Computed values

RPBE//r²SCAN+rVV10 predicts that the reaction OH* + aniline → NHPh* + H2O (surface group's replacement) on a-InGaZnO4 (6.9 OH/nm²) (periodic cell with a 1.16 nm² cross section) (remark: not checked against measurements; a higher saddle may lie on the way; one patch of a glass that a learned potential made; other bonds change too; the barrier may be largely the molecule's release from another site; the path ends above the lowest product, and the step's own rise may be far lower) has an overall barrier for reaction and desorption, taken as the largest uphill energy difference from any earlier to any later state of 1.10 eV.

r²SCAN+rVV10 gives the ligand transfer F* + SiH4 → H* + SiH3F, which hands H to a top Hf atom (originally bonded to 5 F and 3 O) on fluorinated monoclinic HfO2(-111), with 18.3 F per nm² (1.31 nm² cell) (remark: this method missed its lab check on barriers; the product has a lower form; the starting site has a lower form; the surface is metastable, as it has a lower form) an effective barrier including desorption, defined as the largest rise from any state to a later state of 1.39 eV.

r²SCAN+rVV10 on rescaled rev-vdW-DF2 geometries gives outward diffusion of C at the TiN(100) surface (θ_C = 1.4 nm⁻², IS: lowest subsurface minimum at depth ≤ 2.15 Å, FS: lowest on-surface minimum) (remark: not checked against measurements; a host atom moved far off its site) an effective barrier for the overall process, ZPE not included of 1.26 eV.

r²SCAN+rVV10 on rescaled rev-vdW-DF2 geometries predicts that diffusion of subsurface N toward the Si-terminated ZrSi2(021) surface (axis convention c < a < b, Γ_N = 4.9 nm⁻² (3 atoms per cell), only the most weakly bound adatom moves, most stable site 2.58–5.16 Å deep → most stable site 0–2.58 Å deep) (remark: not checked against measurements; a lower route may have been missed) has an effective barrier for the overall process, ZPE not included of 0.60 eV.

r²SCAN+rVV10 on rescaled rev-vdW-DF2 geometries predicts that indiffusion of atomic fluorine at the nickel/silicon-terminated NiSi(111) surface (cell axes with b < a < c, weakest-bound atom of 5.2 F/nm² adsorbed (4 per cell), the other adatoms kept on the surface, from the most stable site within the top 2.15 Å to the most stable site 2.15–4.3 Å below the surface) (remark: not checked against measurements; metastable, as a structure with another adatom moved lies lower) has an effective barrier for the overall process, ZPE not included of 0.48 eV.

r²SCAN+rVV10 gives the ligand transfer F* + AlCl(CH3)2 → CH3* + AlFCl(CH3), which hands CH3 to a top Al atom (originally bonded to 5 F) on 5-coordinate surface site on α-AlF3(01-12) (lateral cell area of 1.92 nm²) (remark: this method missed its lab check on barriers; a higher saddle may lie on the way; a lower path may exist; a more strongly bound state lies off this path; the saddle may be that of another motion) an effective barrier including desorption, defined as the largest rise from any state to a later state of 3.09 eV.

rev-vdW-DF2//r²SCAN+rVV10 predicts that the ligand transfer F* + BCl3 → Cl* + BFCl2, which hands Cl to a top Sn atom (originally bonded to 6 F; already with 1 Cl in place of as many F) on SnF4(001) facet (lateral cell area of 1.65 nm²) (remark: r2SCAN+rVV10 missed its lab check on barriers; the product has a lower form) has an effective barrier including desorption, defined as the largest rise from any state to a later state of 0.80 eV.

r²SCAN+rVV10 on rescaled rev-vdW-DF2 geometries predicts that outward diffusion of C at the Mo(111) surface (1.9 C atoms/nm², from its most stable site 2.15 to 4.3 Å deep to that up to 2.15 Å deep) (remark: the same calculation in rev-vdW-DF2 missed its lab check) has an effective barrier for the overall process, ZPE not included of 1.73 eV.

r²SCAN+rVV10 on rescaled rev-vdW-DF2 geometries gives upward diffusion of subsurface boron at the Al/Ru-terminated (110) facet of RuAl (1.3 B atoms/nm², from the lowest-energy site at a depth of 2.15–4.3 Å to the lowest-energy site within 2.15 Å below the surface) (remark: not checked against measurements; the slab may have a lower magnetic state) an effective barrier for the overall process, ZPE not included of 1.02 eV.

rev-vdW-DF2 gives indiffusion of atomic nitrogen at the aluminum/nickel-terminated NiAl(110) surface (initial state: most stable subsurface site down to 2.15 Å, final state: most stable site 2.15–4.3 Å deep, moving atom: the most weakly adsorbed of 4 N per cell (5.7 nm⁻²), others remain adsorbed) (remark: not checked against measurements) an effective barrier for the overall process, ZPE not included of 0.07 eV, a change in the energy barrier on including zero-point energy of -0.02 eV and a pre-exp. factor (300 °C) of 7e+12 s⁻¹.

RPBE//r²SCAN+rVV10 gives the ligand transfer F* + TiCl4 → Cl* + TiFCl3, which hands Cl to a top Zr atom (originally bonded to 5 F and 3 O; already with 1 Cl in place of as many F) on fluorine-terminated m-ZrO2(-111) with a F surface density of 18.0 nm⁻² (lateral cell area of 1.33 nm²) (remark: r2SCAN+rVV10 missed its lab check on barriers; a more strongly bound state lies off this path; the ligand ends on another atom; the saddle may be that of another motion; the starting surface has a lower form; the surface is metastable, as it has a lower form) an effective barrier including desorption, defined as the largest rise from any state to a later state of 1.66 eV.

r²SCAN+rVV10 gives the etch step *Ga + *OH + HCl(g) + H2O(g) → *Ga-Cl + H2O(g) + H2O(g) (HCl turning OH into H2O, with H2O as the proton's relay) on slab of GaN(0001) passivated with OH on ¾ of its uppermost Ga atoms and H2O on the remaining ¼ (lateral cell area of 1.05 nm²) (remark: not checked against measurements; a barrierless path may exist; a higher saddle may lie on the way; the polar slab has an unscreened field; the saddle may be that of another motion; the surface is metastable, as it has a lower form) an effective barrier including desorption, defined as the largest rise from any state to a later state of 1.07 eV.

BEEF-vdW on rescaled rev-vdW-DF2 geometries gives outward nitrogen transport at the (110)-oriented niobium surface (θ_N = 1.6 nm⁻², IS: lowest subsurface minimum at depth ≤ 2.15 Å, FS: lowest on-surface minimum) (remark: the same calculation in rev-vdW-DF2 missed its lab check) an effective barrier for the overall process, ZPE not included of 0.74 eV.

r²SCAN+rVV10 gives the etch step *TaOF + *F → TaOF2(g) (the Ta is an adatom, and takes F from the terrace) on Ta(110) with a terrace F coverage of 0.8 nm⁻² (lateral cell area of 1.23 nm²) (remark: not checked against measurements; a higher saddle may lie on the way; the open-shell product is less sure) an effective barrier including desorption, defined as the largest rise from any state to a later state of 5.18 eV.

rev-vdW-DF2//r²SCAN+rVV10 predicts that the ligand transfer F* + SiHCl(CH3)2 → Cl* + SiHF(CH3)2, which hands Cl to a top Zr atom (originally bonded to 6 F) on β-ZrF4(100) (1.54 nm² cell) (remark: r2SCAN+rVV10 missed its lab check on barriers; a more strongly bound state lies off this path) has an effective barrier including desorption, defined as the largest rise from any state to a later state of 0.82 eV.

RPBE//r²SCAN+rVV10 gives the etch step (*Si)2(*SiH)Si• + CCl4(g) → (*Si)2(*SiH)SiCl + CCl3(g) (the dangling bond taking Cl from CCl4) on H-Si(100) surface (2×1, 1 H on each dimer atom) (periodic slab with a lateral area of 1.18 nm²) (remark: r2SCAN+rVV10 missed its lab check on barriers; no saddle was found; semilocal DFT tends to lower or remove radicals' barriers; the barrier from the intact adsorbed state is unknown) an overall reaction barrier, taken as the greatest climb from any state to a later one on the energy profile including desorption of 0.00 eV.

BEEF-vdW on rescaled rev-vdW-DF2 geometries predicts that outward diffusion of N at the ferromagnetic Co(0001) surface (most weakly bound atom of a 4.2 atoms/nm² N adlayer (2 per cell), the rest remaining adsorbed, from its most stable site at a depth of 2.15–4.3 Å to its most stable subsurface site within 2.15 Å of the surface) (remark: not checked against measurements) has an effective barrier for the overall process, ZPE not included of 1.36 eV.

RPBE//r²SCAN+rVV10 gives the reaction O-H* + Mn(EtCp)2 → O-Mn(EtCp)* + EtCpH (first ligand exchange) on OH-terminated α-cristobalite SiO2(101), 4.9 single SiOH/nm² (1.63 nm² slab cell) (remark: r2SCAN+rVV10 missed its lab check on barriers; a higher saddle may lie on the way; a spin crossing wasn't calculated; the path ends above the lowest product, and the step's own rise may be far lower) an energetic span of the reaction path, desorption included (largest rise from any state to a later one) of 1.43 eV.

rev-vdW-DF2 gives diffusion of F toward the bulk at the stepped Ir(211) surface (weakest-bound atom of a 5.5 atoms/nm² F adlayer (4 per supercell), from its preferred adsorption site to its preferred subsurface site in the top 2.15 Å, others still adsorbed) (remark: not checked against measurements; the saddle leads to a state with a displaced host atom) an effective barrier for the overall process, ZPE not included of 4.91 eV, a change in the energy barrier on including zero-point energy of -0.02 eV and a pre-exp. factor (300 °C) of 1.6e+12 s⁻¹.

rev-vdW-DF2//r²SCAN+rVV10 gives the reaction O-H* + Hf(NEtMe)4 → O-Hf(NEtMe)3* + HNEtMe (first ligand exchange) on amorphous Ta2O5 with 4.7 OH per nm² (1.27 nm² cell) (remark: r2SCAN+rVV10 missed its lab check on barriers; no saddle was found; one patch of a glass that a learned potential made) an overall barrier for reaction and desorption, taken as the largest uphill energy difference from any earlier to any later state of 0.73 eV.

RPBE//r²SCAN+rVV10 predicts that the ligand transfer F* + AlCl(CH3)2 → Cl* + AlF(CH3)2, which hands Cl to a top Al atom (originally bonded to 4 F and 2 O) on amorphous AlOF (lateral cell area of 1.39 nm²) (remark: r2SCAN+rVV10 missed its lab check on barriers; a higher saddle may lie on the way; a lower path may exist; a more strongly bound state lies off this path; one site of one small amorphous model; the barrier may be largely the molecule's release from another site; the starting site has a lower form) has an effective barrier including desorption, defined as the largest rise from any state to a later state of 1.99 eV.

r²SCAN+rVV10 predicts that the reaction SiH3* + H* → SiH4(g) (recombinative desorption) at an adatom and the nearest rest atom (N-SiH3 and In-H) on (0001)-oriented InN with a surface that is 2×2 reconstructed with N adatoms and otherwise covered by adsorbed hydrogen (1.30 nm² slab cell) (remark: this method missed its lab check on barriers; a structure isn't fully relaxed; the reference surface relaxed to a lower form) has an energetic span of the reaction path, desorption included (largest rise from any state to a later one) of 3.22 eV.

HSE06-D3(BJ)//r²SCAN+rVV10 predicts that the reaction N-H* + N-SiHCl2* → (N)2SiHCl* + HCl (later ligand exchange; following N-H* + SiHCl3 → N-SiHCl2* + HCl; the grafted Si is bonded to one NH of the surface) on (0001) surface of β-Si3N4 covered by 6.0 NH2 and 6.0 NH per nm² (1.50 nm² slab cell) (remark: r2SCAN+rVV10 missed its lab check on barriers; a higher saddle may lie on the way; the path ends above the lowest product, and the step's own rise may be far lower; the saddle covers only a later part of the step) has an energetic span of the reaction path, desorption included (largest rise from any state to a later one) of 1.81 eV.

RPBE on rescaled rev-vdW-DF2 geometries predicts that diffusion of subsurface F toward the Al-terminated θ-CuAl2(001) surface (1.4 F atoms/nm², from the lowest-energy site at a depth of 2.15–5 Å to the lowest-energy site within 2.15 Å below the surface) (remark: not checked against measurements) has an effective barrier for the overall process, ZPE not included of 0.63 eV.